Calculated properties

crystal & space group & system & theory & result \\
\hline
FePt4Pd4 & I4/mmm & (110) surface, 11.6 Å film & HSE & density of states N(E) averaged over approximately E$_{F}$ ± 0.2 eV 0.483 states/eV per atom; spin polarisation in the vicinity of the Fermi level -42.80 %; largest atomic spin magnetic moment 3.823 Bohr magnetons \\
(100) LaCuZnGa$_{2}$ surface & I-4m2 & 8.5 Å thick film & r2SCAN+SOC & density of states N(E) averaged over approximately E$_{F}$ ± 0.2 eV 0.603 states/eV per atom \\